DFT-r2SCAN predicts that ZnMnGa4S8 (C2) has a Bader partial charge averaged over Zn sites of 0.97 e, a Bader partial charge averaged over Mn sites of 1.23 e, a Bader partial charge averaged over Ga sites of 1.32 e and a Bader partial charge averaged over S sites of -0.94 e. DFT-r2SCAN predicts that orthorhombic palladium platinum antimonide Pd3Pt2Sb (#65) has a Bader partial charge averaged over Pd sites of -0.06 e, a Bader partial charge averaged over Pt sites of -0.35 e and a Bader partial charge averaged over Sb sites of 0.88 e. DFT-r2SCAN gives rhombohedral Ca3Pd7Zn2 intermetallic (#166) a Bader partial charge averaged over Ca sites of 1.40 e, a Bader partial charge averaged over Pd sites of -0.68 e and a Bader partial charge averaged over Zn sites of 0.27 e. DFT-r2SCAN predicts that tetragonal barium rhodium iridium germanide BaRhIrGe2 (#119) has a Bader partial charge averaged over Ba sites of 1.32 e, a Bader partial charge averaged over Rh sites of -0.48 e, a Bader partial charge averaged over Ir sites of -0.85 e and a Bader partial charge averaged over Ge sites of 0.00 e. DFT-r2SCAN gives TiRuIr2 (P4/mmm) a Bader partial charge averaged over Ti sites of 1.59 e, a Bader partial charge averaged over Ru sites of -0.13 e and a Bader partial charge averaged over Ir sites of -0.73 e. r2SCAN+rVV10 predicts that triclinic C41H35FeNP2 (#1) has a Bader partial charge averaged over N sites of -1.34 e, a Bader partial charge averaged over H sites of 0.06 e, a Bader partial charge averaged over Fe sites of 0.64 e, a Bader partial charge averaged over C sites of -0.12 e and a Bader partial charge averaged over P sites of 1.78 e. r2SCAN+rVV10 predicts that monoclinic AgLuBaTeS2 (#11) has a Bader partial charge averaged over Ag sites of 0.07 e, a Bader partial charge averaged over Ba sites of 1.45 e, a Bader partial charge averaged over Lu sites of 1.95 e, a Bader partial charge averaged over Te sites of -0.80 e and a Bader partial charge averaged over S sites of -1.34 e. r2SCAN+rVV10 predicts that cubic lutetium cadmium selenide Lu2CdSe4 (#227) has a Bader partial charge averaged over Lu sites of 1.93 e, a Bader partial charge averaged over Cd sites of 0.89 e and a Bader partial charge averaged over Se sites of -1.19 e. DFT-r2SCAN gives tetragonal silver lead indium fluoride AgPbInF6 (#102) a Bader partial charge averaged over Ag sites of 0.81 e, a Bader partial charge averaged over Pb sites of 1.65 e, a Bader partial charge averaged over In sites of 2.19 e and a Bader partial charge averaged over F sites of -0.77 e. DFT-r2SCAN predicts that Zr4PdCu3 (Pmm2) has a Bader partial charge averaged over Zr sites of 1.36 e, a Bader partial charge averaged over Pd sites of -1.64 e and a Bader partial charge averaged over Cu sites of -1.27 e. r2SCAN+U+rVV10 predicts that monoclinic manganese fluoride MnF4 (#14) has a Bader partial charge averaged over Mn sites of 2.24 e and a Bader partial charge averaged over F sites of -0.56 e. DFT-r2SCAN predicts that orthorhombic titanium molybdenum silicide TiMo2Si6 (#21) has a Bader partial charge averaged over Ti sites of 1.25 e, a Bader partial charge averaged over Mo sites of 0.22 e and a Bader partial charge averaged over Si sites of -0.28 e. r2SCAN+rVV10 gives monoclinic C4H9N3O2 (#14) a Bader partial charge averaged over C sites of 1.06 e, a Bader partial charge averaged over H sites of 0.26 e, a Bader partial charge averaged over O sites of -1.29 e and a Bader partial charge averaged over N sites of -1.33 e. DFT-r2SCAN predicts that tetragonal LaAl6 intermetallic (#125) has a Bader partial charge averaged over La sites of 1.20 e and a Bader partial charge averaged over Al sites of -0.20 e. DFT-r2SCAN predicts that orthorhombic Ca6InAl2 intermetallic (#71) has a Bader partial charge averaged over Ca sites of 1.19 e, a Bader partial charge averaged over In sites of -2.69 e and a Bader partial charge averaged over Al sites of -2.23 e. r2SCAN+rVV10 gives monoclinic ytterbium bromide YbBr3 (#12) a Bader partial charge averaged over Yb sites of 1.93 e and a Bader partial charge averaged over Br sites of -0.64 e. DFT-r2SCAN predicts that BiScS2 (R-3m) has a Bader partial charge averaged over Bi sites of 0.52 e, a Bader partial charge averaged over Sc sites of 1.87 e and a Bader partial charge averaged over S sites of -1.19 e. DFT-r2SCAN gives LiMgAsO4 (Pnma) a Bader partial charge averaged over Li sites of 0.91 e, a Bader partial charge averaged over Mg sites of 1.77 e, a Bader partial charge averaged over As sites of 2.79 e and a Bader partial charge averaged over O sites of -1.37 e. DFT-r2SCAN predicts that AcAl3(BO3)4 (R32) has a Bader partial charge averaged over Al sites of 2.61 e, a Bader partial charge averaged over Ac sites of 2.34 e, a Bader partial charge averaged over B sites of 2.42 e and a Bader partial charge averaged over O sites of -1.66 e. r2SCAN+U gives monoclinic cerium zirconium fluoride CeZrF7 (#4) a Bader partial charge averaged over Ce sites of 2.42 e, a Bader partial charge averaged over Zr sites of 2.91 e and a Bader partial charge averaged over F sites of -0.76 e. DFT-r2SCAN gives rhombohedral iron tin sulfide Fe3Sn2S2 (#166) a Bader partial charge averaged over Fe sites of 0.40 e, a Bader partial charge averaged over Sn sites of 0.34 e and a Bader partial charge averaged over S sites of -0.94 e. DFT-r2SCAN gives Mg6RhAu5 (Cmmm) a Bader partial charge averaged over Mg sites of 1.62 e, a Bader partial charge averaged over Rh sites of -1.62 e and a Bader partial charge averaged over Au sites of -1.61 e. DFT-r2SCAN gives orthorhombic CuSeF (#31) a Bader partial charge averaged over Cu sites of 0.90 e, a Bader partial charge averaged over Se sites of -0.15 e and a Bader partial charge averaged over F sites of -0.75 e. r2SCAN+rVV10 predicts that trigonal lead americium iodide PbAm3I8 (#156) has a Bader partial charge averaged over Pb sites of 1.00 e, a Bader partial charge averaged over Am sites of 1.39 e and a Bader partial charge averaged over I sites of -0.65 e. r2SCAN+rVV10 gives C14H28Cu2O20 (P-1) a Bader partial charge averaged over Cu sites of 1.30 e, a Bader partial charge averaged over H sites of 0.56 e, a Bader partial charge averaged over C sites of 0.48 e and a Bader partial charge averaged over O sites of -1.25 e. DFT-r2SCAN gives orthorhombic cerium uranium sulfide Ce2US6 (#71) a Bader partial charge averaged over Ce sites of 1.99 e, a Bader partial charge averaged over U sites of 2.18 e and a Bader partial charge averaged over S sites of -1.03 e. r2SCAN+rVV10 predicts that C7H6CoN4 (C2/c) has a Bader partial charge averaged over Co sites of 1.26 e, a Bader partial charge averaged over C sites of 0.26 e, a Bader partial charge averaged over N sites of -0.86 e and a Bader partial charge averaged over H sites of 0.06 e. r2SCAN+rVV10 predicts that orthorhombic europium bismuth antimonide EuBiSb (#63) has a Bader partial charge averaged over Eu sites of 1.28 e, a Bader partial charge averaged over Bi sites of -0.48 e and a Bader partial charge averaged over Sb sites of -0.80 e. r2SCAN+U predicts that tetragonal strontium manganese rhodium oxide Sr2MnRhO6 (#87) has a Bader partial charge averaged over Sr sites of 1.63 e, a Bader partial charge averaged over Mn sites of 1.99 e, a Bader partial charge averaged over Rh sites of 1.63 e and a Bader partial charge averaged over O sites of -1.15 e. r2SCAN+rVV10 gives CsPaH2Cl8 (P-1) a Bader partial charge averaged over Cs sites of 0.89 e, a Bader partial charge averaged over Pa sites of 2.67 e, a Bader partial charge averaged over H sites of 0.35 e and a Bader partial charge averaged over Cl sites of -0.53 e. r2SCAN+rVV10 predicts that monoclinic NH4LiPO3F (#14) has a Bader partial charge averaged over Li sites of 0.90 e, a Bader partial charge averaged over P sites of 3.88 e, a Bader partial charge averaged over O sites of -1.58 e, a Bader partial charge averaged over N sites of -1.20 e, a Bader partial charge averaged over H sites of 0.51 e and a Bader partial charge averaged over F sites of -0.85 e. DFT-r2SCAN predicts that hexagonal Pd3Au3InAl2 intermetallic (#189) has a Bader partial charge averaged over Pd sites of -0.47 e, a Bader partial charge averaged over Au sites of -0.94 e, a Bader partial charge averaged over In sites of 0.76 e and a Bader partial charge averaged over Al sites of 1.74 e.